Au₄Ca₃In (R3̄m, No. 166) by r2SCAN → total DOS at the Fermi energy calculated with SOC 0.41 per eV per atom
KO₆PtSr₃ (R3̄c, No. 167) by r2SCAN → total DOS at the Fermi energy calculated with SOC 0.35 per eV per atom
GaLa₄OSb (Cmcm, No. 63) by r2SCAN+rVV10 → total DOS at the Fermi energy calculated with SOC 0.65 per eV per atom
CoNi₁₄Pt (Amm2, No. 38) by r2SCAN → total DOS at the Fermi energy calculated with SOC 1.13 per eV per atom, cohesive energy Ec including the spin-orbit interaction 4.60 eV atom⁻¹
Ir₂ScY₂ (P4/mbm, No. 127) by r2SCAN → total DOS at the Fermi energy calculated with SOC 0.53 per eV per atom, cohesive energy Ec including the spin-orbit interaction 5.79 eV atom⁻¹
Cu₂Pd₄Pt₅ (C2/m, No. 12) by r2SCAN → total DOS at the Fermi energy calculated with SOC 1.14 per eV per atom
Hf₂LaPd₉ (P4/mmm, No. 123) by r2SCAN → total DOS at the Fermi energy calculated with SOC 0.14 per eV per atom
Ba₄N₈PuTh₃ (R3̄m, No. 166) by r2SCAN → total DOS at the Fermi energy calculated with SOC 0.02 per eV per atom
AgAu₂Mg₃ (P4/mmm, No. 123) by r2SCAN → total DOS at the Fermi energy calculated with SOC 0.27 per eV per atom
Pt₂RhSn₂Y₃Zn (Amm2, No. 38) by r2SCAN → total DOS at the Fermi energy calculated with SOC 0.60 per eV per atom
BiRhTe (Pmn2₁, No. 31) by r2SCAN → total DOS at the Fermi energy calculated with SOC 0.23 per eV per atom
Co₁₄IrRh (P4/mmm, No. 123) by r2SCAN → total DOS at the Fermi energy calculated with SOC 0.72 per eV per atom, cohesive energy Ec including the spin-orbit interaction 4.77 eV atom⁻¹
AuGa₁₂Y₃ (P4/mmm, No. 123) by r2SCAN → total DOS at the Fermi energy calculated with SOC 0.33 per eV per atom
La4GeBiSe2 (P2/m) by r2SCAN+rVV10 → total DOS at the Fermi energy calculated with SOC 0.30 per eV per atom
HfPdGa (P-62m) by r2SCAN → total DOS at the Fermi energy calculated with SOC 0.25 per eV per atom
IrTi₄Zr (C2/m, No. 12) by r2SCAN → total DOS at the Fermi energy calculated with SOC 0.89 per eV per atom, cohesive energy Ec including the spin-orbit interaction 5.48 eV atom⁻¹